formula & case & method & d_min(Ga_ads···H_surf), nonbonded [Å] \\
\hline
GaMe3 adsorbed on 4H-SiC(000-1), with one H on each top C atom & molecular adsorption, coverage 1.02 nm⁻² & r2SCAN+rVV10 & 2.93 \\